Simulation summary

defect chalcopyrite CdAl2Te4 by PBEsol (remark: doubtful) -> electron effective mass 0.18 electron masses
MgAuCuGa (F-43m) by PBEsol -> elastic constant C44 46.67 GPa, Poisson's ratio (Hill average) 0.427
CrAs2 (C2/m) by LDA (VWN) -> density of states within about 0.2 eV of the Fermi level 0.490 states/eV per atom
CdAt2 (R-3m), at 2 GPa by r2SCAN+D3(BJ) -> volume 36 Å³ per atom
In2BP3 (Imm2) by HSE06 -> formation energy -0.1 eV per atom
SnPtS4 (P3m1), 1 + 1 superlattice by LDA (VWN) -> calculated band gap 0.7 eV
MgCdRh2N2 (P4/mmm) by WC -> density of states within about 0.2 eV of the Fermi level 0.517 states/eV per atom
Ag2CuAsS4 (I-42m) by MACE-MPA-0 (machine-learned potential) -> lowest optical phonon at the zone centre (negative if imaginary) 46.28 cm⁻¹
HgGe2ZnTe4 (C2/m) by PBEsol -> formation energy -0.1 eV per atom
Pb3Cd2S5 (R-3m) by r2SCAN -> lattice constant a 4.072 Å, lattice constant c 50.02 Å, density 6.982 g/cm³, mean distance to the nearest neighbour 2.844 Å
PbCdSSe (P6_3mc) by PET-OMat-S (machine-learned potential) (remark: without LO-TO splitting) -> highest zone-center phonon 259 cm⁻¹
GaAlAs2 (P3m1), +1% biaxial strain in the (0001) plane by DD-RSH-CAM -> calculated smallest direct gap 1.455 eV